DFT results

1. InScAl3N5 (space group R3m), +1.2% uniaxial strain along [0001]: LDA E(ε) − E(0) 1.751 meV atom⁻¹, uniaxial stress (+ tensile, − compressive) 3.949 GPa
2. Ga2GeSe (space group No. 122), at 4 GPa: MACE-MPA-0+D3(BJ) (machine-learned potential) mean atomic volume 22 Å3/atom
3. InAlMo2O8 (space group No. 164): r2SCAN formation energy from the elements -2.2 eV atom⁻¹
4. beta-BeO: PBEsol formation energy from the elements -2.8 eV atom⁻¹ [measured: BeO (P63mc): formation enthalpy -142 kcal/mol]